Simulation summary

Within transition-state theory on PBEsol, a single Mo adatom on Ru(0001) with 0.25 ML Sn substituted into the top layer (remark: not checked against measurements; the added element's arrangement is assumed) is found to have a per-path rate constant for hopping in the lowest-barrier direction at 25 °C of 1.2e-16 s⁻¹, a per-path rate constant for hopping in the lowest-barrier direction at 100 °C of 6.3e-11 s⁻¹, a per-path rate constant for hopping in the lowest-barrier direction at 250 °C of 0.00020 s⁻¹ and a per-path rate constant for hopping in the lowest-barrier direction at 400 °C of 0.82 s⁻¹.
Within transition-state theory on RPBE with r²SCAN+rVV10's prefactor, a single Al adatom on Al(111) with the in-plane lattice compressed by 3% in both directions (remark: not checked against measurements; only a scale, as the barrier is under 3 kT) is found to have a per-path rate constant for hopping in the lowest-barrier direction at 25 °C of 1.7e+12 s⁻¹, a per-path rate constant for hopping in the lowest-barrier direction at 100 °C of 1.9e+12 s⁻¹, a per-path rate constant for hopping in the lowest-barrier direction at 250 °C of 2.2e+12 s⁻¹ and a per-path rate constant for hopping in the lowest-barrier direction at 400 °C of 2.4e+12 s⁻¹.
a single Mo adatom on Cu(111) with 0.25 ML Mg substituted into the top layer was studied in transition-state theory on PBEsol with r²SCAN+rVV10's prefactor (remark: not checked against measurements; the added element's arrangement is assumed), where its per-path rate constant for hopping in the lowest-barrier direction at 25 °C equals 1.1 s⁻¹, its per-path rate constant for hopping in the lowest-barrier direction at 100 °C equals 330 s⁻¹, its per-path rate constant for hopping in the lowest-barrier direction at 250 °C equals 230000 s⁻¹ and its per-path rate constant for hopping in the lowest-barrier direction at 400 °C equals 8.9e+06 s⁻¹.
Within transition-state theory on r²SCAN+rVV10, a single Mo adatom on Ta(110) with 0.25 ML Ga substituted into the top layer (remark: not checked against measurements; the added element's arrangement is assumed) is found to have a per-path rate constant for hopping in the lowest-barrier direction at 25 °C of 4.4e-12 s⁻¹, a per-path rate constant for hopping in the lowest-barrier direction at 100 °C of 3e-07 s⁻¹, a per-path rate constant for hopping in the lowest-barrier direction at 250 °C of 0.099 s⁻¹ and a per-path rate constant for hopping in the lowest-barrier direction at 400 °C of 110 s⁻¹.
Within transition-state theory on r²SCAN+rVV10, a Pd monomer on Mo(110) (remark: this method missed its lab check on barriers) is found to have a per-path rate constant for hopping in the lowest-barrier direction at 25 °C of 31000 s⁻¹, a per-path rate constant for hopping in the lowest-barrier direction at 100 °C of 1.1e+06 s⁻¹, a per-path rate constant for hopping in the lowest-barrier direction at 250 °C of 6e+07 s⁻¹ and a per-path rate constant for hopping in the lowest-barrier direction at 400 °C of 5.6e+08 s⁻¹.
a single adsorbed silicon atom on bare (0001)-oriented theta-TaN terminated by its tantalum plane was studied in transition-state theory on RPBE with rev-vdW-DF2's prefactor (remark: the same calculation in r2SCAN+rVV10 missed its lab check on barriers), where its per-path rate constant for hopping in the lowest-barrier direction at 25 °C equals 1.4e+06 s⁻¹, its per-path rate constant for hopping in the lowest-barrier direction at 100 °C equals 2.9e+07 s⁻¹, its per-path rate constant for hopping in the lowest-barrier direction at 250 °C equals 9.2e+08 s⁻¹ and its per-path rate constant for hopping in the lowest-barrier direction at 400 °C equals 6.2e+09 s⁻¹.
Within transition-state theory on PBEsol, a Pd monomer on Pt(110) (remark: the same calculation in r2SCAN+rVV10 missed its lab check on barriers) is found to have a per-path rate constant for hopping in the lowest-barrier direction at 25 °C of 0.12 s⁻¹, a per-path rate constant for hopping in the lowest-barrier direction at 100 °C of 58 s⁻¹, a per-path rate constant for hopping in the lowest-barrier direction at 250 °C of 65000 s⁻¹ and a per-path rate constant for hopping in the lowest-barrier direction at 400 °C of 3.2e+06 s⁻¹.
a single Ru adatom on W(110) with 0.25 ML Ti substituted into the top layer was studied in transition-state theory on r²SCAN+rVV10 (remark: not checked against measurements; the added element's arrangement is assumed), where its per-path rate constant for hopping in the lowest-barrier direction at 25 °C equals 2.2e-07 s⁻¹, its per-path rate constant for hopping in the lowest-barrier direction at 100 °C equals 0.0014 s⁻¹, its per-path rate constant for hopping in the lowest-barrier direction at 250 °C equals 33 s⁻¹ and its per-path rate constant for hopping in the lowest-barrier direction at 400 °C equals 8600 s⁻¹.
a single Mo adatom on Ti(0001) under 1.5% of biaxial compression was studied in transition-state theory on RPBE with PBEsol's prefactor (remark: not checked against measurements; functionals disagree on its spin), where its per-path rate constant for hopping in the lowest-barrier direction at 25 °C equals 9.4e+09 s⁻¹ and its per-path rate constant for hopping in the lowest-barrier direction at 100 °C equals 2.7e+10 s⁻¹.
Within transition-state theory on r²SCAN+rVV10 with RPBE's prefactor, an isolated Cu adatom on 2 ML of pseudomorphic Cu on Co(0001) (remark: not checked against measurements; the added element's arrangement is assumed; only a scale, as the barrier is under 3 kT) is found to have a per-path rate constant for hopping in the lowest-barrier direction at 25 °C of 3.5e+11 s⁻¹, a per-path rate constant for hopping in the lowest-barrier direction at 100 °C of 4.8e+11 s⁻¹, a per-path rate constant for hopping in the lowest-barrier direction at 250 °C of 6.9e+11 s⁻¹ and a per-path rate constant for hopping in the lowest-barrier direction at 400 °C of 8.4e+11 s⁻¹.
a single Ru adatom on one layer of pseudomorphic Rh on Ir(111) was studied in transition-state theory on RPBE with r²SCAN+rVV10's prefactor (remark: not checked against measurements; the added element's arrangement is assumed), where its per-path rate constant for hopping in the lowest-barrier direction at 25 °C equals 8.6e+08 s⁻¹, its per-path rate constant for hopping in the lowest-barrier direction at 100 °C equals 4.1e+09 s⁻¹, its per-path rate constant for hopping in the lowest-barrier direction at 250 °C equals 2.4e+10 s⁻¹ and its per-path rate constant for hopping in the lowest-barrier direction at 400 °C equals 6.4e+10 s⁻¹.
Within transition-state theory on RPBE, a Ta monomer on Ni(111) (remark: the same calculation in r2SCAN+rVV10 missed its lab check on barriers; only a scale, as the barrier is under 3 kT) is found to have a per-path rate constant for hopping in the lowest-barrier direction at 250 °C of 2.3e+11 s⁻¹ and a per-path rate constant for hopping in the lowest-barrier direction at 400 °C of 3.9e+11 s⁻¹.